DFT results

Compound  Space group  Case  Method  Remark  Result
ordered SrS0.75Se0.25  Pm-3m  -  DFT-HSE06  -  theoretical VBM–CBM gap 3.36 eV
Pt2TiS2Se4  Cm  -  HSE06+D3(BJ)  -  theoretical VBM–CBM gap 0.95 eV
alpha-Li2O  -  applied [001]–[110] shear of +4.5%  DFT-r2SCAN  -  ⟨dNN⟩ 1.941 Å; smallest first-neighbour distance of oxygen 1.941 Å; maximum first-shell O–neighbour separation r_max 2.022 Å
ordered Mg0.25Zn0.75O  P-43m  uniaxial [001] strain of -1.5%  DFT-r2SCAN  -  total energy per atom referenced to zero strain 0.500 meV atom⁻¹; σ (uniaxial, tension positive) -0.785 GPa
A15 SnMo3  Pm-3n  -  TM  -  D(E) averaged from about 0.2 eV below to about 0.2 eV above EF 0.595 states/eV per atom
CaZrGeO5  C2/c  +1.6% biaxial strain in the (001) plane  DFT-r2SCAN  -  unit cell dimension a 6.951 Å; b 9.294 Å; lattice parameter c 7.428 Å; volumetric mass density 4.312 g/cc; ⟨dNN⟩ 1.887 Å; smallest first-neighbour distance of germanium 1.757 Å
In2ScN3  Immm  -  DFT (LDA)  doubtful: it includes the strain energy of another functional's geometry  formation enthalpy -0.72 eV per atom
Al4In3Sb7  R3m  -  PET-OMat-S (machine-learned potential)  -  K0 44 GPa